Simulation summary

With r²SCAN, we obtain for an O atom (bonded to 2 In, 1 Ga and 1 Zn at 1.85 to 2.25 Å) in InGaZnO₄ in a low-density amorphous state at 5.24 g/cm³ (non-defective cell, melt-quench realization 7) (remark: such values missed their lab check; a learned potential made the glass) a ¹⁷O quadrupole coupling constant (C_Q) of -1.98 MHz and an EFG asymmetry parameter η of 0.44.